When Y$_{6}$VO$_{12}$ (space group R$\bar{3}$) is calculated with r²SCAN, the avg. Bader vol. (Y) is 12.3 Å3, the avg. Bader vol. (V) is 6.4 Å3 and the avg. Bader vol. (O) is 14.1 Å3.
We ran r²SCAN on Pb2FePaO8 (space group Cmmm) and found that its zz component of the Pb electric-field-gradient tensor in its principal axis system is -8.72 ×10²¹ V/m², its Pb-site field-gradient asymmetry parameter is 0.48, its zz component of the Fe electric-field-gradient tensor in its principal axis system is -1.28 ×10²¹ V/m² and its Fe-site field-gradient asymmetry parameter is 0.28.